Crystal & System & Method & Remark & Energy relative to the bulk rutile (P42/mnm) phase [meV per cation] \\
\hline
unsupported ultrathin film of rutile-phase TiO2 (P42/mnm) consisting of 5 cation planes parallel to (001) & bare surfaces & r2SCAN on r2SCAN+rVV10 geometries & not checked against measurements; these methods wrongly put other TiO2 phases below rutile & 967.9 \\